Simulation summary

Task: estimate the PBE result for ZrSiCSn (Pmm2).
Answer: volume per atom 18.7 Å3/atom

Task: estimate the LDA result for a 2D sheet of Ge2MoCrTe6 (biaxial in-plane strain ε = +1%).
Answer: ionization potential 5.22 eV